First-principles data

rhombohedral HgBe4SSe4 (R3m) by hybrid DFT (HSE06) -> calculated Eg (direct) 1.572 eV